Calculated properties

LuNiB$_{4}$ (Pbam), crystal structure from r2SCAN, cell edges c, a, b in order of increasing length
functional: hybrid DFT (HSE06)
product ρλ of resistivity and mean free path (constant mean free path, along a): 19.6 ×10⁻¹⁶ Ω m²
product ρλ of resistivity and mean free path (constant mean free path, along b): 33.2 ×10⁻¹⁶ Ω m²
product ρλ of resistivity and mean free path (constant mean free path, along c): 11.3 ×10⁻¹⁶ Ω m²
product ρλ of resistivity and mean free path (constant mean free path, from the conductivity's mean over directions): 17.7 ×10⁻¹⁶ Ω m²

amorphous InGaZnO$_{4}$ generated with a cooling rate of 3 K/ps, O atom (neighbours Ga at 1.94 Å (which has 5 O), Ga at 1.99 Å (5 O), In at 2.24 Å (5 O), In at 2.30 Å (6 O); 1.74 Å from the defect) at an O vacancy (charge +2; the missing O was bonded to 3 Ga; nearest metals Ga at 1.7 Å, Ga at 2.1 Å, Ga at 2.7 Å, Ga at 2.7 Å and In at 3.3 Å)
functional: HSE06 ΔSCF on r2SCAN geometries
remark: not checked against measurements; a learned potential made the glass; includes a lasting rearrangement of the glass; without the cell's charged background, about 0.2 eV higher per unit of positive charge
core-level O 1s binding-energy shift (relative to its element's mean in the defect-free film): 0.05 eV

bare Ru(0001), reaction Hf(OtBu)4 → C16H35HfO4* + H* (by C-H scission; Hf(OtBu)4 = tetrakis(tert-butoxo)hafnium) at a full inhibitor layer of (dimethylamino)trimethylsilane (bound by SiMe3(NMe2) → SiC5H14N* + ½ H2; 1.9 per nm²), less one molecule per cell,, 1.57 nm² cell, gas at 10 Pa
functional: transition-state theory on rev-vdW-DF2//r2SCAN+rVV10
remark: not checked against measurements; an unconfirmed saddle; the inhibitors move aside, over an unknown barrier; with estimated vibrations
Arrhenius activation energy of the reaction from the adsorbed state (250 °C): 0.38 eV
log10 of the rate constant of the reaction from the adsorbed state in s⁻¹ (250 °C): 7.7
log10 of the reverse rate constant in s⁻¹ (250 °C): 5.9
log10 of the reaction probability per collision (250 °C): -4.9

Cr(CO)$_{4}$⁻ formation through loss of neutral CO in DEA to gaseous Cr(CO)$_{5}$
functional: r2SCAN-D4//ωB97X-D3(BJ)
remark: not checked against measurements
thermochemical threshold energy at 0 K: -0.15 eV

SiCl(CH3)3 adsorbed on W(110)
functional: detailed balance with unit sticking on optB88-vdW//rev-vdW-DF2
remark: the same calculation in rev-vdW-DF2 missed its lab check on binding energies
log10 of the desorption rate constant in s⁻¹ (200 °C): 8.5
log10 of the desorption rate constant in s⁻¹ (300 °C): 9.8
log10 of the desorption rate constant in s⁻¹ (400 °C): 10.6

reaction AlH$_{2}$(SiH$_{3}$)⁺(g) → AlH(SiH$_{3}$)⁺(g) + H(g)
functional: ωB97M-V//ωB97X-D3(BJ)
remark: not checked against measurements
dissociation energy at 0 K: 1.10 eV

aqueous [Ru(C2H4N4)(H2O)5]³⁺, octahedral, doublet, ligand bound by 1 ring N, protonated at ring N; ligand, in any protonation state: 3-amino-1,2,4-triazole
functional: B3LYP-D4/C-PCM with 12 explicit outer waters
mean bond length from Ru to the ligand's ring N: 2.001 Å
mean bond length from Ru to water: 2.074 Å
number of hydrogen bonds donated to the outer waters: 10
number of hydrogen bonds accepted from the outer waters: 0.00

isolated neutral Cd–La atom pair, lowest electronic state found, relative to the separated-atom limit
functional: scalar-relativistic MP2
remark: not checked against measurements
interaction energy (3 Å apart): -0.076 eV

freestanding HfO$_{2}$ membrane with (100) faces and 6 cation layers, derived from the centrosymmetric Pbcn polymorph, reference cell for hkl: 4.9 × 5.7 × 5.2 Å, O → NH substitutions per face: 1 per 30 Å²
functional: r2SCAN+rVV10
remark: not checked against measurements
change from the bulk in the spacing between cation layers 1 and 2 (counted from the surface, mean of both faces): -10.2 %
change from the bulk in the spacing between cation layers 2 and 3 (counted from the surface, mean of both faces): 1.7 %
change from the bulk in the spacing between cation layers 3 and 4 (counted from the surface, mean of both faces): -0.6 %

reaction Ni(C$_{2}$H$_{4}$)(CO)$_{3}$(g) + e⁻ → Ni(CO)$_{3}$⁺(g) + C$_{2}$H$_{4}$(g) + 2e⁻
functional: B2GP-PLYP-D3(BJ)//ωB97X-D3(BJ)
remark: not checked against measurements; the double hybrid and the other functionals disagree
thermochemical threshold energy at 0 K: 10.67 eV

polar orthorhombic (Pca21) ZrO2, (111) film at -3% biaxial strain, uniform polarization reversal through the tetragonal structure
functional: DFT (r2SCAN)
remark: not checked against measurements; the tetragonal structure is distorted
switching barrier: 18.8 meV per formula unit
spontaneous polarization (half the charge switched along c): 57.9 μC/cm²

TaN (Fm$\bar{3}$m), Si randomly substituted for Ta, 12.0 defects per 100 lattice sites, i.e. 24% of the Ta sublattice
functional: DFT (PBEsol)
remark: the perfect host distorts too; many defects may have changed form on relaxing
density: 12.9 g/cm³
volume change from the perfect crystal with as many sites (uncertain by 0.5 points or more): -3.2 %

[Ge(OH)$_{4}$](aq) + H$_{3}$PO$_{4}$ ⇌ [Ge(H$_{2}$PO$_{4}$)(OH)$_{3}$(H$_{2}$O)](aq), ligand, in any protonation state: phosphate
functional: LC-ωPBE-D3(BJ)/SMD//B3LYP-D4 with no outer waters
remark: not checked against measurements, and ωB97M-V/SMD's mean absolute error on binding constants is 8.1 log units
log10 of the equilibrium constant at 25 °C: -2.0

gas-phase reaction Al(CH3CH(CH2)CH3)Br2 → Al(CH3)Br2 + CH3CHCH2
functional: RPBE//PBE0-D3(BJ)
remark: not checked against measurements
reaction enthalpy at 298 K: 40.4 kJ/mol

the gas-phase dissociative ionization e⁻ + TaCl4(NH2) → TaCl3(NH2)⁺ + Cl + 2 e⁻
functional: r2SCAN-D4//ωB97X-D3(BJ)
remark: not checked against measurements
thermochemical threshold energy at 0 K: 10.64 eV

B2 PdBe (Pm-3m), r2SCAN structure
functional: DFT (PBEsol)
remark: the lattice has imaginary phonons at 295 K in one or more functionals
mean Fermi velocity: 8.24 ×10⁵ m/s